Simulation summary

| Formula | Case | Theory | Remark | Result |
|---|---|---|---|---|
| Si(100)-(2×1), with one H on each dimer atom | band of the bend of SiH bonded to three Si (8 modes per cell) at the reacting site before the step Si-H* + Mo(NtBu)2(NMe2)2 → Si-Mo(NtBu)2(NMe2)* + HNMe2, 1.2 nm² cell | r²SCAN+rVV10 | - | harmonic band position averaged over modes with intensities as weights 620 cm^-1; harmonic band position after H → D exchange 458 cm^-1 |
| bare monoclinic HfO2(-111) | one impact of a neutral 50 eV Xe atom, incident along the normal, on a line that passes 0.80 Å from O 1.2 Å below the top and 1.59 Å from Hf 1.2 Å below the top, slab at 0 K, depths below the host's highest atom, negative above it | r²SCAN molecular dynamics | one trajectory, not a mean | rise in potential energy 536.6 fs into the simulation 15.15 eV |
| CCHCH2CCCHCHC(ads) → CCH2CHC(ads) + CCHCHC(ads) on O-covered Rh(211), initial O coverage 5.6 atoms nm⁻² | 1.07 nm² of surface per periodic cell | harmonic transition-state theory on rev-vdW-DF2 | this method missed its lab check on clean surfaces' barriers; the surface itself rearranges; the layer rearranges into a higher form than its reference, and a lower one may exist; the barrier may be too high, as the path starts above the reactants' lowest state; the saddle has no imaginary mode on a rigid slab; the search may have missed a lower arrangement of the layer | log₁₀ of the forward rate constant k_f (s⁻¹) at 200 °C -3.0; log₁₀ of the forward rate constant k_f (s⁻¹) at 300 °C -0.2; log₁₀ of the forward rate constant k_f (s⁻¹) at 400 °C 1.8 |
| capacitor at V = 0 (film: wurtzite Ga0.67Sc0.33N (0001), both electrodes: VN (111) with V termination) | thickness: 8 cation planes, alloy ordering: zigzag chains of the minority cation, electrodes: B1 VN strained to the film, domain state: single | RPBE on r²SCAN+rVV10 geometries | the same calculation in r2SCAN+rVV10 missed its lab check; an interface reacted; rough, as the potential in the film isn't linear; includes any change in the interface's bonding | Φ_n(P away from electrode) − Φ_n(P toward electrode) -0.02 eV |